DFT results

compound	space group	method	resistivity times mean free path along worst axis [×10⁻¹⁶ Ω m²]	spin polarisation of current [%]
LaNbGe	P4/nmm	r2SCAN	81.0	24